- an extra Y atom in amorphous silicon oxycarbide with 9% C and no H, charge +1, mean over cells: DFT-r2SCAN (remark: the glass is a bond-switching model) Bader charge of Y (at the start of migration) 2.23 e, net spin moment (at the start of migration) 0.0 μB, distance from Y to its nearest atom (at the start of migration) 2.12 Å, strain energy of the glass (at the start of migration) 7.39 eV
- YAG (yttrium aluminium garnet) (Ia-3d), aluminum-site calcium (Ca_Al), on the 16a site with 6 O neighbours at a mean 1.92 Å: DD-RSH-CAM (remark: this method missed its lab check) highest stable charge 1 e, lowest stable charge -1 e
- B at the coincidence boundary between Mo (110) and TiN (001), one solute atom per 0.84 nm², matched at 12:10 surface cells, rotated by 26.2°, TiN strained by -1.9% and -4.1%: DFT-r2SCAN (remark: this method missed its lab check; an idealized interface, with no sites tried inside the TiN; the fracture surfaces are metastable) Rice-Wang change in the work of separation per solute atom (negative if embrittling) (solute on the TiN fracture surface) 4.07 eV, change in the work of separation per area (solute on the TiN fracture surface) 0.77 J/m²
- unpassivated clean GaAs(110) surface, reaction H2O(g) → OH* + H* (dissociative adsorption; OH goes to the Ga atom and H to the As atom) at two top atoms that face each other across a trough (bare Ga and bare As), 1.35 nm² cell: r2SCAN+rVV10 length of the new O-Ga bond in the product 1.84 Å, length of the new H-As bond in the product 1.51 Å
- shorted metal-ferroelectric-metal structure of Pca2_1 Hf0.5Zr0.5O2(001) with Ti-terminated TiN(111) as top and bottom electrodes, 8 cation planes thick, ordered alloy, rock-salt TiN strained to fit the film, abrupt single-domain model, polarization counted from cubic fluorite, with W in place of all the outermost cations and 1 O added for each outermost cation at its top interface, polarized away from the top interface: RPBE on r2SCAN+rVV10 geometries (remark: not checked against measurements; the film became distorted at an interface) out-of-plane electric field in the film (negative if it opposes the polarization) -9.5 MV/cm
- beta-Ga2O3 (C2/m), F on O's site next to Li on Ga's site, charge 0, spin 1/2, on the Ga site with 4 O at a mean 1.84 Å and the O site with 3 Ga at a mean 1.91 Å, about C1 symmetry, nucleus: Ga with 4 O at 1.82 to 1.89 Å, 1.89 Å from the atom with the most spin: r2SCAN on HSE06 geometries net spin on the atom (in its Voronoi cell) -0.007 electrons
- HfZrO4 (hafnium zirconate) (Pc), aluminum-fluorine pair (Al_Hf–F_O), polar orthorhombic phase, Hf and Zr in alternate (001) planes, charge +1, spin 1/2, on the O site with 2 Hf and 1 Zr at a mean 2.11 Å, about C1 symmetry, nucleus: Al with 5 O at 1.84 to 1.96 Å, part of the defect, 1.96 Å from the atom with the most spin: DD-PBE0 on HSE06 geometries (remark: a lower, rearranged state exists) net spin on the atom (in its Voronoi cell) -0.008 electrons
- C (Fd-3m), As on C's site next to Be on C's site, charge 0, spin 1/2, about C3v symmetry, nucleus: As with 3 C at 1.80 Å and 1 Be at 1.89 Å, part of the defect and with the most spin: DFT-HSE06 (remark: the isotropic part lacks core polarization; in a test radical the isotropic part was over 25% off the all-electron value) isotropic ⁷⁵As hyperfine coupling a 1587 MHz, axial ⁷⁵As hyperfine coupling b (A∥ = a + 2b) 125 MHz
- fluorinated (111) surface of cubic bixbyite In2O3, 3.4 F atoms/nm², ligand transfer F* + HBr → Br* + HF, which hands Br to a top In atom (originally bonded to 3 O and 3 F), 1.78 nm² cell: transition-state theory on rev-vdW-DF2//r2SCAN+rVV10 (remark: r2SCAN+rVV10 missed its lab check on barriers; a barrierless path may exist; the reagent may bind far more strongly at the surface's O) log10 of the rate constant of crossing the barrier in s⁻¹ (from the adsorbed state, 150 °C) 6.7, log10 of the rate constant of crossing the barrier in s⁻¹ (from the adsorbed state, 250 °C) 7.6
- gaseous SH, name: sulfanyl radical: binary-encounter-Bethe (BEB) theory on G0W0 levels//ωB97X-D3(BJ) (remark: not checked against measurements) electron-impact ionization rate coefficient (Maxwellian electrons, kT = 2 eV) 1.3e-16 m³/s, electron-impact ionization rate coefficient (Maxwellian electrons, kT = 3 eV) 1.1e-15 m³/s, electron-impact ionization rate coefficient (Maxwellian electrons, kT = 5 eV) 6.9e-15 m³/s, electron-impact ionization rate coefficient (Maxwellian electrons, kT = 10 eV) 3.4e-14 m³/s
- rearranged OH-terminated amorphous Al2O3 after adsorption of 0.9 HCl/nm², removal of one surface atom as H2O(g), 1.11 nm² cell: rev-vdW-DF2//r2SCAN+rVV10 (remark: not checked against measurements; a rebuilt layer, which a real surface needn't reach; an upper bound; one patch of a glass that a learned potential made) removal energy (at the easiest site found, with any ligands taken from the surface) 1.12 eV
- cleavage of the Sn-O bond of a Sn(OH)3-OZn(OH)(H2O)2 model cluster (oxide of In, Ga, Zn or Sn, e.g. IGZO, ITO) by H3PO4 in water, 3 further explicit waters, etchant at 1 mol/L, a path on which the metal first binds the new group: ωB97M-V/SMD//B3LYP-D4 (remark: this method missed its lab check; includes the metal's uptake of water; the metal may hold too few waters; forms with a further bridge, which can be much lower, were left out) electronic energy of the first intermediate relative to the separated reactants (with the bond whole and a new group other than water on the metal) -245.7 kJ/mol, electronic energy of the second transition state relative to the separated reactants (H transfer) -208.6 kJ/mol, electronic energy of the second intermediate relative to the separated reactants (with the bond whole and a new group other than water on the metal) -209.8 kJ/mol, electronic energy of the third transition state relative to the separated reactants (Sn-O breaks) -202.5 kJ/mol
- the gas-phase ligand exchange ZrF4 + SiH2I2 → ZrF3I + SiH2FI: transition-state theory with Eckart tunneling on r2SCAN-D4//ωB97X-D3(BJ) (remark: not checked against measurements) log10 of the rate constant in cm³ molecule⁻¹ s⁻¹ (100 °C, high-pressure limit) -19.7, log10 of the rate constant in cm³ molecule⁻¹ s⁻¹ (200 °C, high-pressure limit) -18.6, log10 of the rate constant in cm³ molecule⁻¹ s⁻¹ (300 °C, high-pressure limit) -17.9, log10 of the rate constant in cm³ molecule⁻¹ s⁻¹ (400 °C, high-pressure limit) -17.3
- amorphous In-Ga-Zn oxide (In:Ga:Zn = 2:1:1), O atom (bonded to 3 In and 1 Ga; 2.48 Å from the defect) at an O vacancy with one H 3.4 Å away (charge -1; as H on metal; the missing O was bonded to 3 In and 1 Zn; the metals nearest to the vacant site are Ga at 1.6 Å, In at 1.7 Å, In at 2.4 Å, Zn at 3.0 Å and In at 3.6 Å): LAK on r2SCAN geometries (remark: such values missed their lab check; a learned potential made the glass; metals trap two of the electrons, and in HSE06 such forms are almost never as stable as charge +1) quadrupole coupling C_Q of ¹⁷O 3.31 MHz
- hexagonal lanthanum(III) oxide (P-3m1), fluorine-germanium pair (F_O–Ge_La), in its lowest form at each charge: DD-r2SCAN (remark: not checked against measurements) lowest principal value of the elastic dipole (positive if it expands the crystal) (charge +2, Fermi level at the valence band top) -9.2 eV, middle principal value of the elastic dipole (positive if it expands the crystal) (charge +2, Fermi level at the valence band top) -6.4 eV, highest principal value of the elastic dipole (positive if it expands the crystal) (charge +2, Fermi level at the valence band top) 5.4 eV
- Al(CH3)Cl(ads) → AlCl(ads) + CH3(ads) on Al-terminated ZrAl3-type ZrAl3(110): harmonic transition-state theory on rev-vdW-DF2 (remark: this method missed its lab check on barriers) log10 of the forward rate constant in s⁻¹ (200 °C) 8.0, log10 of the forward rate constant in s⁻¹ (300 °C) 8.7, log10 of the forward rate constant in s⁻¹ (400 °C) 9.2, log10 of the backward rate constant in s⁻¹ (300 °C, per site at unit coverages) 12.0
- layered hexagonal (held flat) ZnO with Ca on 25% of the cation sites, clamped to the wurtzite phase's (0001) plane at +2% biaxial strain, one quasi-random Zn36Ca12O48 cell: r2SCAN+rVV10 (remark: not checked against measurements) lattice constant a 3.438 Å, lattice constant c 4.711 Å
- GaP (F-43m), recoiling P atom, bonded to 4 Ga, 144-atom cell at 0 K, kicked along [0.75 0.4 1], 54° from pointing at a bonded neighbour, on a line that passes 1.3 Å from the P atom 3.6 Å ahead, one trajectory after a recoil of 14.3 eV: r2SCAN molecular dynamics kinetic energy of the struck atom (at 3.59 fs) 13.70 eV, kinetic energy of the struck atom (at 6.04 fs) 12.83 eV, kinetic energy of the struck atom (at 8.59 fs) 11.83 eV, kinetic energy of the struck atom (at 12.6 fs) 10.51 eV, kinetic energy of the struck atom (at 18.29 fs) 9.35 eV, kinetic energy of the struck atom (at 26.01 fs) 7.06 eV
- adsorbed layer of C2H5 on Al-terminated NiAl(100), 1.0 nm² cell: rev-vdW-DF2 (remark: not checked against measurements) mean formation energy per adsorbate (1.0 per nm², against CH4(g) and H2(g)) 0.42 eV, mean formation energy per adsorbate (3.0 per nm², against CH4(g) and H2(g)) 0.44 eV, mean formation energy per adsorbate (4.0 per nm², against CH4(g) and H2(g)) 0.45 eV, mean formation energy per adsorbate (5.0 per nm², against CH4(g) and H2(g)) 0.51 eV, mean formation energy per adsorbate (6.0 per nm², against CH4(g) and H2(g)) 0.61 eV, mean formation energy per adsorbate (7.0 per nm², against CH4(g) and H2(g)) 0.75 eV
- HfO2 (hafnium dioxide) (Pca21), hafnium-site titanium (Ti_Hf), charge -2, spin 1, about C1 symmetry, nucleus: O with 2 Hf at 2.03 to 2.04 Å and 1 Ti at 2.15 Å, 2.15 Å from the atom with the most spin: DD-PBE0 on HSE06 geometries (remark: the electron may be partly the host's own) isotropic ¹⁷O hyperfine coupling a 3.51 MHz, axial ¹⁷O hyperfine coupling b (A∥ = a + 2b) 0.29 MHz, net spin on the atom (in its Voronoi cell) 0.033 electrons
- low quartz (silicon(IV) oxide), carbon-lithium pair (C_Si–Li_i), charge 0, spin 1/2, about C1 symmetry, nucleus: Si with 4 O at 1.60 to 1.66 Å, 2.69 Å from the atom with the most spin: DFT-HSE06 (remark: the isotropic part lacks core polarization) isotropic ²⁹Si hyperfine coupling a -13.5 MHz, axial ²⁹Si hyperfine coupling b (A∥ = a + 2b) -1.69 MHz
- Au (gold) (Fm-3m), unsupported (111) film with a thickness of 1.19 nm, made, 5 atomic layers, with 6.8 N atoms/nm² adsorbed in an ordered layer on the top face, 300 K, current along [1-21]: DFT-r2SCAN (remark: not checked against measurements; the adsorbed layer is unstable against desorbing as molecules) ballistic conductance per width 8.85 G₀/nm, ballistic conductance per cross-sectional area 0.575 ×10¹⁵ S/m², ratio to the bulk's ballistic conductance per area 0.665, ratio to the bulk's conductivity (at the same constant relaxation time) 0.395, ratio to the clean film's ballistic conductance (along the same crystal direction) 0.667
- reaction Rh(C2H4)2Cp(g) + 1/2 CH3OH(g) → Rh(s) + CpH(g) + 2 C2H4(g) + 1/2 HCHO(g): optB88-vdW//rev-vdW-DF2 (remark: this method missed its lab check, putting depositions too far uphill) electronic reaction energy 0.80 eV, reaction free energy with each gas at 1 bar (200 °C) -0.86 eV, reaction free energy with each gas at 1 bar (300 °C) -1.17 eV, reaction free energy with each gas at 1 bar (400 °C) -1.47 eV
- reaction Sc(acac)3(g) + SiHCl3(g) → ScSi(s) + 9/2 C2H2(g) + 6 CO(g) + 5 H2(g) + 3 HCl(g), acac: acetylacetonate: RPBE//rev-vdW-DF2 (remark: this method missed its lab check, putting depositions too far uphill) electronic reaction energy 24.21 eV, reaction free energy with each gas at 1 bar (200 °C) 10.54 eV, reaction free energy with each gas at 1 bar (300 °C) 8.13 eV, reaction free energy with each gas at 1 bar (400 °C) 5.72 eV